Simulation summary

1. cyclo[CCHCH(O)CHCHCH](ads) + O(ads) → cyclo[CCCH(O)CHCHCH](ads) + OH(ads) on Ir(211): optB88-vdW//rev-vdW-DF2 (remark: not checked against measurements) ΔE_rxn (species adsorbed separately) 0.02 eV